Formula  Symmetry  Functional  Result
Ca<sub>4</sub>AuSn<sub>3</sub>  Pmm2, #25  r2SCAN  wavelength of the reflectance dip 430 nm; reflectance at the dip 37 %
Rh5AgIn4  P4/mmm  r2SCAN  plasma frequency 4.08 eV; v<sub>F</sub>,rms 5.89 ×10⁵ m/s; bulk resistivity × electron mean free path 19.4 ×10⁻¹⁶ Ω m²; lowest plasma frequency ω<sub>p</sub> 3.54 eV; maximum plasma frequency 4.32 eV; ρ × λ (best axis) 17.0 ×10⁻¹⁶ Ω m²
Rb<sub>2</sub>B<sub>12</sub>H<sub>12</sub> (rubidium dodecahydro-closo-dodecaborate)  Fm-3, #202  r2SCAN  asymmetry parameter η of the H EFG tensor 0.05; magnitude of the H quadrupole coupling constant 0.136 MHz; max. NQR freq. (H) 0.104 MHz
Li<sub>3</sub>AlAs<sub>2</sub>  Ibam, #72  r2SCAN  C44 6.0 GPa; C55 35.2 GPa; C66 25.1 GPa